DFT-r2SCAN gives YMg2Pd4In (R-3m) a ΔH_f of -0.74 eV/atom.